We ran MACE-MPA-0 (machine-learned potential) on Fe2IrRh3Pt3 (space group Cm, monoclinic) (remark: not the ground state) and found that its transverse elastic wave velocity in the polycrystal is 2.766 km s⁻¹ and its θ_D^el is 378.6 K. We ran HSE06 on the Au_{i}^{0} defect in Au8Ag3Ga2 (space group Cmmm, orthorhombic) (vs. pure elements, 26 atoms/cell) (remark: doubtful: it includes the strain energy of another functional's geometry) and found that its formation energy is -0.3 eV. When the (010) surface of In3Al2As4Sb (space group Imm2) (4.3 Å film) is calculated with HSE06, the calculated direct band gap is 1.798 eV. When the (110) surface plane of VAgAl2 (space group P4/mmm, tetragonal) (thickness t = 9.7 Å) is calculated with WC, the calculated bandgap energy is 0.0 eV. When Bi substituting for Te in Cs2TeO3 (space group P3) (1 in 6) is calculated with SCAN, the total spin moment m_s of the cell is 1 μB and the largest local magnetic moment (spin contribution) is 0.243 μB. We ran PBEsol on HfVAu4 (space group P4/mmm, tetragonal) and found that its K_0 is 170 GPa. We ran TM on the (11-20) surface plane of KTaO3 (space group R-3, rhombohedral) (thickness t = 10.9 Å) and found that its VBM depth below vacuum is 6.3 eV. We ran HSE06 on the (11-20) surface plane of CdGaAsS (space group R3m, rhombohedral) (thickness t = 4.0 Å) and found that its ⟨d_NN⟩ is 2.357 Å, its distance between the top and bottom atomic planes of the slab is 2.563 Å and its smallest interatomic separation is 2.274 Å. When AgSn4Se5 (space group I4/m, tetragonal) is calculated with r²SCAN, the enthalpy of formation is -0.4 eV atom⁻¹. We ran SevenNet-0 (machine-learned potential) on TiTaZnC (space group R3m, rhombohedral) and found that its lowest q = 0 optical phonon frequency ν_opt (minus sign if imaginary) is 87.54 cm^-1. When Mg3Zn4O7 (space group C2, monoclinic) is calculated with HSE06, the calculated widest band gap in the vicinity of the Fermi level is 3.506 eV and the calculated electronic gap between occupied and empty levels is 3.506 eV. When the Ru_{Mg} defect in MgC2 (space group P42/mnm, tetragonal) (with 25% ruthenium) is calculated with HSE06 (remark: doubtful: the moment doesn't fit the electron count, so bands are partly filled on this k-mesh), the calculated electronic gap between occupied and empty levels is 0.000 eV, the total spin moment m_s of the cell is 0.667 μB and the largest local magnetic moment (spin contribution) is 0.675 μB. We ran PBEsol on the (010) surface of La3Ni2Si3 (space group Cmcm) (10.9 Å film) and found that its calculated bandgap energy is 0.0 eV. When a neutral Cd vacancy (site 3 of 6) in Cd6S5Se (space group Cm) (36-atom cell, from the pure elements) is calculated with SevenNet-l3i5 (machine-learned potential), the formation energy is 2.9 eV. When the Ca_{Sn}^{0} defect in Ca3Sn (space group P63/mmc, hexagonal) (24-atom cell, Sn-rich growth conditions) is calculated with PBEsol, the formation energy is 4.4 eV. We ran LDA on the (110) surface plane of KTlCl2 (space group Fm-3m, cubic) (thickness t = 8.0 Å) (remark: doubtful: it includes the strain energy of another functional's geometry) and found that its γ_surf is 0.3 J/m^2. We ran PBEsol on Cu2HgSiS2TeSe (space group P1, triclinic) and found that its energy of mixing ΔE_mix (reference states: Cu2HgSiS2Se2 and Cu2HgSiS2Te2, both in space group C2) is 6.140 meV per atom. We ran MS2 on CaMg3Mo4O16 (space group C2, monoclinic) (remark: doubtful: it includes the strain energy of another functional's geometry) and found that its enthalpy of formation is -2.4 eV atom⁻¹. When the V_{Pt}^{0} defect (next to 6 Fe and 6 Ni) in Fe4Pt3Ni5 (space group Amm2, orthorhombic) (vs. pure elements, 24 atoms/cell) is calculated with HSE06 (remark: doubtful: it includes the strain energy of another functional's geometry), the formation energy is 2.7 eV. We ran PBE0 on the Bi_{Sn} defect in BaHgSnS4 (space group Ama2, orthorhombic) (site fraction 1/4) and found that its calculated electronic gap between occupied and empty levels is 1.550 eV, its total spin moment m_s of the cell is 1 μB and its largest local magnetic moment (spin contribution) is 0.217 μB. We ran HSE06 on the (110) surface plane of Na4GaI5 (space group C2/m, monoclinic) (thickness t = 8.6 Å) and found that its calculated direct band gap is 3.848 eV. We ran HSE06 on the Ga_{In}^{0} defect (site 1 of 2) in Sc2In3GaN6 (space group C2/m, monoclinic) (vs. pure elements, 36 atoms/cell) (remark: doubtful: it includes the strain energy of another functional's geometry) and found that its formation energy is -0.5 eV. When the (100) surface plane of SrMg4Ga2 (space group Cmmm, orthorhombic) (thickness t = 6.8 Å) is calculated with HISS, the density of states N(E) averaged over approximately E_F ± 0.2 eV is 0.626 states/eV per atom. When the (110) surface plane of Fe3Al5 (space group P4/mmm, tetragonal) (thickness t = 10.4 Å) is calculated with MEAM (force field), the γ_surf is 1.2 J/m^2. When NaLuSeS (space group P2/m, monoclinic) is calculated with r²SCAN, the energy of mixing ΔE_mix (reference states: NaLuSe2 and NaLuS2, both in space group R-3m) is 11.39 meV per atom. We ran HISS on the (001) surface plane of TiNb10 (space group C2/m, monoclinic) (thickness t = 18.5 Å) and found that its density of states N(E) averaged over approximately E_F ± 0.2 eV is 1.071 states/eV per atom. We ran PBEsol on the Cu_{Ti} defect in cubic Laves phase TiCo2 (site fraction 1/8) and found that its density of states N(E) averaged over approximately E_F ± 0.4 eV is 1.385 states/eV per atom. We ran r²SCAN on the Sn_{i}^{0} defect in SrMnSn (space group P4/nmm, tetragonal) (24-atom host supercell) and found that its total spin moment m_s of the cell is 0.047 μB and its largest local magnetic moment (spin contribution) is 4.275 μB. When the (110) surface plane of Hf2Pd2Au (space group Cmcm, orthorhombic) (thickness t = 9.3 Å) is calculated with HSE06, the electron work function is 3.7 eV. When IrIn3 (space group Cmcm, orthorhombic) is calculated with PET-OMAD-S (machine-learned potential), the enthalpy of formation is -0.2 eV atom⁻¹. When a slab model of the (10-10) surface of TaAu5 (~13 Å thick ({11-20} of the parent hexagonal lattice), outermost Au replaced by Hg) is calculated with PBEsol, the ⟨d_NN⟩ is 2.794 Å, the vertical height h between the lowest and highest atoms is 11.96 Å and the d_NN between a substituted site and the rest of the film is 2.792 Å. We ran HSE06 on the Fe_{Rh} defect (next to 6 Rh and 6 Ru) in Ru4Rh3Ni (space group P-6m2, hexagonal) (with 16.7% iron) and found that its density of states N(E) averaged over approximately E_F ± 0.4 eV is 0.828 states/eV per atom.